Calculated properties

Q: What does B2GP-PLYP-D3(BJ)//ωB97X-D3(BJ) give for gaseous CuCp2 (name: bis(cyclopentadienyl)copper) (remark: not checked against measurements; the double hybrid and the other functionals disagree)?
A: The electron affinity (adiabatic, anion rearranged) is 2.86 eV.